## Ta6CN5 [Amm2]
PET-MAD-S 1.6 (machine-learned potential) results
compression modulus: 272 GPa

## GeNb<sub>2</sub>SiTa<sub>2</sub> [P4mm, tetragonal]
r2SCAN+SOC results
electronic DOS in a window of about ±0.2 eV centered on the Fermi energy: 0.499 states/eV per atom

## F<sub>6</sub>Li<sub>2</sub>NaZn [Fm-3m, cubic]
SevenNet-0 (machine-learned potential) results
lowest ω<sub>opt</sub>(Γ) (< 0 if imaginary): -232.9 cm-1

## Cu<sub>2</sub>IrMg [P4/mmm, tetragonal]
LDA results
remark: without LO-TO splitting
highest-frequency Γ mode without LO–TO splitting: 352 cm-1